## monoclinic tetraarsenic pentasulfide (space group P21/m, no. 11)
a model fitted to full electron-phonon transport (PBEsol, on bands fitted to HSE06's) results
optimal orientation-averaged p-type S²σ from a model fitted to full e-ph matrix elements: 3.3 μW/(cm K²)

## chalcopyrite InGaP2 (space group I-42d, no. 122), carriers: holes
a model fitted to full electron-phonon transport (PBEsol, on bands fitted to HSE06's, with spin-orbit coupling) results
optimal orientation-averaged p-type S²σ from a model fitted to full e-ph matrix elements: 24 μW/(cm K²)

## tetragonal Ag1 In5 Se8 (space group P-42m, no. 111)
a model fitted to full electron-phonon transport (PBEsol, on bands fitted to HSE06's, with spin-orbit coupling) results
optimal orientation-averaged p-type S²σ from a model fitted to full e-ph matrix elements: 6.9 μW/(cm K²)

## B3 beryllium telluride, carriers: holes
a model fitted to full electron-phonon transport (PBEsol, on bands fitted to HSE06's, with spin-orbit coupling) results
optimal orientation-averaged p-type S²σ from a model fitted to full e-ph matrix elements: 26 μW/(cm K²)

## β-gallium(II) sulfide
a model fitted to full electron-phonon transport (PBEsol, on bands fitted to HSE06's) results
optimal orientation-averaged p-type S²σ from a model fitted to full e-ph matrix elements: 7.3 μW/(cm K²)

## trigonal Ge1 In1 S1 (space group P-3m1, no. 164), carriers: holes
a model fitted to full electron-phonon transport (PBEsol, on bands fitted to HSE06's, with spin-orbit coupling) results
optimal orientation-averaged p-type S²σ from a model fitted to full e-ph matrix elements: 8.8 μW/(cm K²)

## monoclinic zinc diarsenide
a model fitted to full electron-phonon transport (PBEsol, on bands fitted to HSE06's) results
remark: not converged
optimal orientation-averaged p-type S²σ from a model fitted to full e-ph matrix elements: 20 μW/(cm K²)

## tetragonal Ag1 Al1 Mg2 Te4 (space group I-42m, no. 121), carriers: holes
a model fitted to full electron-phonon transport (PBEsol, on bands fitted to HSE06's, with spin-orbit coupling) results
optimal orientation-averaged p-type S²σ from a model fitted to full e-ph matrix elements: 6.8 μW/(cm K²)

## cubic hafnium oxysulfide (space group P213, no. 198), carriers: holes
a model fitted to full electron-phonon transport (PBEsol, on bands fitted to HSE06's, with spin-orbit coupling) results
optimal orientation-averaged p-type S²σ from a model fitted to full e-ph matrix elements: 7.9 μW/(cm K²)

## orthorhombic O5 Sr1 Ti2 (space group Cmcm, no. 63)
a model fitted to full electron-phonon transport (PBEsol, on bands fitted to HSE06's) results
remark: not converged
optimal orientation-averaged p-type S²σ from a model fitted to full e-ph matrix elements: 6.4 μW/(cm K²)

## Ga4Si2As2TeSe3 (space group P3m1), carriers: holes
a model fitted to full electron-phonon transport (PBEsol, on bands fitted to HSE06's, with spin-orbit coupling) results
optimal orientation-averaged p-type S²σ from a model fitted to full e-ph matrix elements: 4.7 μW/(cm K²)

## trigonal C1 Hf2 O2 (space group P-3m1, no. 164), carriers: both
a model fitted to full electron-phonon transport (PBEsol, on bands fitted to HSE06's, with spin-orbit coupling) results
optimal orientation-averaged p-type S²σ from a model fitted to full e-ph matrix elements: 22 μW/(cm K²)

## zinc-blende BeSe (space group F-43m), carriers: holes
a model fitted to full electron-phonon transport (PBEsol, on bands fitted to HSE06's, with spin-orbit coupling) results
optimal orientation-averaged p-type S²σ from a model fitted to full e-ph matrix elements: 24 μW/(cm K²)

## 3C-SiC (space group F-43m)
a model fitted to full electron-phonon transport (PBEsol, on bands fitted to HSE06's, with spin-orbit coupling) results
remark: not converged
optimal orientation-averaged p-type S²σ from a model fitted to full e-ph matrix elements: 120 μW/(cm K²)

## tetragonal Al2 In1 Sb3 (space group P-4m2, no. 115), carriers: holes
a model fitted to full electron-phonon transport (PBEsol, on bands fitted to HSE06's, with spin-orbit coupling) results
optimal orientation-averaged p-type S²σ from a model fitted to full e-ph matrix elements: 17 μW/(cm K²)